First-principles data

We ran r2SCAN meta-GGA on lutetium copper germanide (LuCu2Ge2) [I4/mmm, No. 139] and found that its volume is 16.2 Å³ per atom.